[PBEsol] B1 iron monoxide, R-3m before relaxation: theoretical electronic band gap = 0.00 eV
[PBEsol] triclinic tetrasodium silicate [P-1, #2]: theoretical electronic band gap = 3.07 eV
[revPBE] monoclinic La4AgAlSn2 [C2/m, #12]: theoretical electronic band gap = 0.00 eV
[HSE03] rock-salt PbSe [Fm-3m]: theoretical electronic band gap = 0.55 eV; vs experimental value: band gap 0.28 eV (cubic)
[r2SCAN] hexagonal ordered Si0.5Sn0.5 [P63mc, #186]: theoretical electronic band gap = 0.44 eV
[r2SCAN] trigonal Ru2Ge3 [P-3m1, #164]: theoretical electronic band gap = 0.00 eV; vs experimental value: Ru2Ge3 (tetragonal (high-temperature), P-4c2): band gap 0.34 eV (high-temperature phase, from resistivity, resistivity vs temperature)
[LDA] SnGeSb4Te8 [C2/m]: theoretical electronic band gap = 0.00 eV
[GFN1-xTB (tight binding)] SiGe [I-4m2], +3% uniaxial strain along [110]: theoretical electronic band gap = 0.17 eV; vs experimental value: Si0.5Ge0.5 (alloy, amorphous): optical gap 1.43 eV (film, hydrogenated a-Si,Ge:H, about 50 at.% Ge, magnetron sputtered, Tauc plot)
[PBE0@PBE] cubic RbO4Cl [F-43m, #216], (001) biaxial strain, ε = -1.2%: theoretical electronic band gap = 7.82 eV
[HSE06@PBE] monoclinic Si2GeN4 [P21/m, #11], +2% axial strain in the [100] direction: theoretical electronic band gap = 5.36 eV
[GW (G0W0@PBE)] 2H-copper aluminum dioxide, (0001) biaxial strain, ε = -1.2%: theoretical electronic band gap = 3.00 eV
[HSE06@PBE] AsF5 [I4/m], +1% biaxial strain in the (001) plane, other dimensions held: theoretical electronic band gap = 5.79 eV
[HSE06@PBE] MgPbS2 [Pmmn], -2% uniaxial strain along [100]: theoretical electronic band gap = 1.56 eV
[HSE06@PBE] rhombohedral gallium monophosphide [R-3m, #166]: theoretical electronic band gap = 1.47 eV; vs experimental value: GaP (F-43m): band gap 2.25 eV (p-type)
[PBEsol] tetragonal BaCaMoWO8 [I-4, #82]: theoretical electronic band gap = 3.71 eV
[GW (G0W0@LDA)] 3C-carborundum [F-43m, #216]: theoretical electronic band gap = 2.24 eV; vs experimental value: band gap 2.2 eV (3C, bulk)
[PBE+D3(BJ)] trigonal ordered In0.75Ga0.25Se [P3m1, #156], (11-20) biaxial strain, ε = +0.5%: theoretical electronic band gap = 0.33 eV
[PBEsol] tetragonal Pb3Zr2SnO9 [P4mm, #99], at the lattice parameters of Pb3Ti2SnO9: theoretical electronic band gap = 2.20 eV
[r2SCAN] monoclinic NiAlF5 [C2/m, #12], (001) biaxial strain, ε = -0.8%: theoretical electronic band gap = 2.91 eV
[GW (G0W0@PBE)] rhombohedral tungsten(IV) sulfide: theoretical electronic band gap = 1.44 eV; vs experimental value: optical gap 2.07 eV (3R)
[LDA] monoclinic PdAu5Al6 [C2/m, #12]: theoretical electronic band gap = 0.00 eV
[HSE06] cubic zinc monoselenide: theoretical electronic band gap = 2.49 eV; vs experimental value: band gap 2.58 eV (298 K)
[LDA] Ta2CuAl [Pmmm]: theoretical electronic band gap = 0.00 eV
[PBE] monoclinic NaSc2AuO4 [C2/m, #12], -1.6% axial strain in the [100] direction: theoretical electronic band gap = 2.40 eV
[HSE06@PBE] cubic ZnAg6Cl8 [Fm-3m, #225]: theoretical electronic band gap = 2.62 eV
[vdW-DF-cx] tetragonal KNaAl2Te4 [I422, #97], +3% axial strain in the [001] direction: theoretical electronic band gap = 1.46 eV
[GW (G0W0@PBE)] cubic caesium lead chloride [Pm-3m, #221]: theoretical electronic band gap = 3.19 eV
[PBE] In3GaO6 [R3], +1.5% shear strain between [11-20] and [0001]: theoretical electronic band gap = 1.13 eV
[AM05] orthorhombic PbTiGe2 [Pmm2, #25], at the lattice parameters of PbSiGe2: theoretical electronic band gap = 0.00 eV
[PBE] ordered Hf0.5Zr0.5Se2, 2D sheet: theoretical electronic band gap = 0.38 eV
[PBE] monoclinic Ga4PAsSb2 [Cm, #8]: theoretical electronic band gap = 0.22 eV
[HSEsol] trigonal B2NP [P3m1, #156]: theoretical electronic band gap = 1.10 eV